First-principles data

Crystal & Symmetry & System & Method & Remark & Result \\
\hline
tetragonal Bi2MnFeO6 & No. 123 & - & PW91 & - & mean density of states in a window of roughly ±0.2 eV centred on EF 0.395 states/eV per atom; spin polarisation of the electronic states near the Fermi level -43.62 %; max. atomic spin moment ms 3.285 Bohr magnetons \\
L10 TiGa & - & - & PBE & - & volume per atom 15.8 Å³ per atom \\
cubic ZrCu2Ag & No. 225 & - & PBE & - & mean density of states in a window of roughly ±0.2 eV centred on EF 0.757 states/eV per atom; average Fermi velocity 4.043 10⁵ m/s; GH 35.88 GPa; Young's modulus (Voigt–Reuss–Hill average) 98.08 GPa; C11 142.6 GPa; C12 112.8 GPa \\
SnSi3O8 & C2 & - & rigid-ion Morse (force field) & - & volume per atom 14.8 Å³ per atom \\
tetragonal Mg4CuO5 & No. 139 & -1% isotropic strain within the (001) plane & PET-OMat-S (machine-learned potential) & - & volume per atom 9.5 Å³ per atom \\
Sn2Ge3Se5 & C2/m & - & MACE-MPA-0 (machine-learned potential) & - & volume per atom 24.6 Å³ per atom \\
trigonal VMoN2 & No. 164 & -2.4% isotropic strain within the (0001) plane & PBEsol & - & lattice parameter a 2.716 angstrom; c-axis length 5.506 angstrom; mass per unit volume 8.259 g/cm^3; average nearest-neighbour interatomic distance 2.060 angstrom; minimum first-shell distance around N 2.033 angstrom; distance from nitrogen to the furthest atom in its first coordination sphere 2.141 angstrom \\
CdZnO2 & P-4m2 & - & LDA & without LO-TO splitting & maximum zone-center phonon frequency (no LO-TO splitting) 525 1/cm \\
In3AlN4 & Pm & -1.5% biaxial strain in the (001) plane & HSE06@PBE & - & calculated Eg 1.39 eV \\
rhombohedral Li5NCl2 & No. 166 & - & PBE & - & volume per atom 14.2 Å³ per atom \\
rhombohedral Sn2SiC & No. 160 & - & r2SCAN & doubtful: it includes the strain energy of another functional's geometry & formation energy 0.57 eV per atom \\
trigonal Ga2AlP2Sb & No. 156 & with the lattice vectors of Ga2AlAs2Sb & LDA & - & compression modulus 52 GPa \\